Computed values

Compound & Case & Method & Remark & Result \\
\hline
gaseous CoCl2Br & name: bromodichlorocobalt & binary-encounter-Bethe (BEB) theory on G0W0 levels//ωB97X-D3(BJ) & not checked against measurements & 12 eV total electron ionisation (EI) cross-section 0.178 Å²; 15 eV total electron ionisation (EI) cross-section 2.00 Å²; 20 eV total electron ionisation (EI) cross-section 5.20 Å²; 30 eV total electron ionisation (EI) cross-section 9.36 Å²; 50 eV total electron ionisation (EI) cross-section 12.8 Å²; 70 eV total electron ionisation (EI) cross-section 13.5 Å² \\
gaseous SiF3(SH) & name: trifluoro(sulfanyl)silane & binary-encounter-Bethe (BEB) theory on G0W0 levels//ωB97X-D3(BJ) & not checked against measurements & 12 eV total electron ionisation (EI) cross-section 0.0945 Å²; 15 eV total electron ionisation (EI) cross-section 0.577 Å²; 20 eV total electron ionisation (EI) cross-section 2.04 Å²; 30 eV total electron ionisation (EI) cross-section 5.01 Å²; 50 eV total electron ionisation (EI) cross-section 7.87 Å²; 70 eV total electron ionisation (EI) cross-section 8.85 Å² \\
gaseous GaCl3(OH2) & name: aquatrichlorogallium & binary-encounter-Bethe (BEB) theory on G0W0 levels//ωB97X-D3(BJ) & not checked against measurements & 12 eV total electron ionisation (EI) cross-section 0.105 Å²; 15 eV total electron ionisation (EI) cross-section 2.11 Å²; 20 eV total electron ionisation (EI) cross-section 5.62 Å²; 30 eV total electron ionisation (EI) cross-section 10.3 Å²; 50 eV total electron ionisation (EI) cross-section 14.1 Å²; 70 eV total electron ionisation (EI) cross-section 14.9 Å² \\
gaseous CrOCl4 & name: tetrachlorooxochromium & binary-encounter-Bethe (BEB) theory on Hartree-Fock orbitals with an ωB97M-V threshold & not checked against measurements; its ionization threshold is unsure; Hartree-Fock's electronic state differs from DFT's, so it's rougher; spin-contaminated & 12 eV total electron ionisation (EI) cross-section 0.0827 Å² \\
gaseous NiF(OH) & name: fluoro(hydroxo)nickel & binary-encounter-Bethe (BEB) theory on G0W0 levels//ωB97X-D3(BJ) & not checked against measurements & 12 eV total electron ionisation (EI) cross-section 0.00432 Å²; 15 eV total electron ionisation (EI) cross-section 0.434 Å²; 20 eV total electron ionisation (EI) cross-section 1.58 Å²; 30 eV total electron ionisation (EI) cross-section 3.39 Å²; 50 eV total electron ionisation (EI) cross-section 5.31 Å²; 70 eV total electron ionisation (EI) cross-section 6.13 Å² \\